Q: What does ωB97M-V//ωB97X-D3(BJ) give for an intermediate minimum on the potential energy surface for the gas-phase oxidative addition IrCl(CO)2 + H2 → IrH2Cl(CO)2 (singlet, with both the old and the new bonds) (remark: not checked against measurements)?
A: The enthalpy at 298 K with respect to the infinitely separated reactants is -47.5 kJ mol⁻¹.